exchange reaction TiH3Br(g) + SiH4(g) → TiH4(g) + SiH3Br(g); ωB97M-V//ωB97X-D3(BJ) (remark: not checked against measurements); reaction enthalpy at 298 K: 122.0 kJ/mol; Gibbs energy of reaction at 100 °C and 1 bar: 122.6 kJ/mol; Gibbs energy of reaction at 200 °C and 1 bar: 122.7 kJ/mol; Gibbs energy of reaction at 300 °C and 1 bar: 122.8 kJ/mol; Gibbs energy of reaction at 400 °C and 1 bar: 122.8 kJ/mol
gas-phase dissociation TeH(NHtBu)⁺ → TeH⁺ + NHtBu; ωB97M-V//ωB97X-D3(BJ) (remark: not checked against measurements; the ion is at best metastable); dissociation energy at 0 K: 3.45 eV
zinc-blende boron monophosphide (space group F-43m), H_P, off-centre H configuration, q = +2, n_def = 1 × 10^20 cm^-3, phonon–electron scattering omitted; r2SCAN + T-matrix and Boltzmann transport (remark: this method missed its lab check on dopants that give free carriers); mean phonon-defect scattering rate from the mass change alone (1.5 THz): 0.031 ns⁻¹; mean phonon-defect scattering rate from the mass change alone (2 THz): 0.096 ns⁻¹; mean phonon-defect scattering rate from the mass change alone (3 THz): 0.46 ns⁻¹; mean phonon-defect scattering rate from the mass change alone (4 THz): 1.4 ns⁻¹; mean phonon-defect scattering rate from the mass change alone (6 THz): 6.7 ns⁻¹; mean phonon-defect scattering rate from the mass change alone (8 THz): 26 ns⁻¹
In atom dissolved interstitially in amorphous Ga2O3, charge state +3, averaged over cells; r2SCAN+rVV10 on r2SCAN geometries (remark: not checked against measurements; a learned potential made the glass); barrier to migrate 10 Å from its lowest site: 2.94 eV
Mg at the coincidence heterointerface of Ir(111) on Si-terminated 3C-SiC(111), one solute per 0.77 nm² of interface, lattice-matched at 4:3 surface cells with a 30° twist, mismatch strain of 1.9% and 1.9% taken up by SiC; PBEsol (remark: the same calculation in r2SCAN missed its lab check; an idealized interface, with no sites tried inside the SiC; the conductor would break within itself first); Rice-Wang change in the work of separation per solute atom (negative if embrittling) (solute on the Ir fracture surface): -0.17 eV
4H-SiC(0001) slab with one H adsorbed on every first-layer Si atom, band of the Si-H stretch of SiH bonded to three C (4 modes per cell) at the reacting site after the step Si-H* + Hf(NMe2)4 → Si-Hf(NMe2)3* + HNMe2, 1.0 nm² per periodic cell; PBEsol (remark: not checked against measurements; the product may have lower forms; rough, from few k-points); infrared intensity (per cell, summed over both in-plane directions): 31 km/mol
gas-phase reaction SiH3N(CH3)2 + CH3SH → SiH3SCH3 + HN(CH3)2; CCSD(T)//ωB97X-D3(BJ); reaction enthalpy at 298 K: -2.8 kJ/mol
gallium monophosphide, Si_P, charge 0, spin 1/2, about Cs symmetry, nucleus: Ga with 1 Si at 2.36 Å and 3 P at 2.36 to 2.38 Å, 2.36 Å from the atom with the most spin; PBEsol on HSE06 geometries (remark: probably depends on the cell's size; sensitive to the k-mesh; rough, as it's sensitive to the k-mesh; the isotropic part lacks core polarization); isotropic ⁶⁹Ga hyperfine coupling a: -21.2 MHz; axial ⁶⁹Ga hyperfine coupling b (A∥ = a + 2b): -0.71 MHz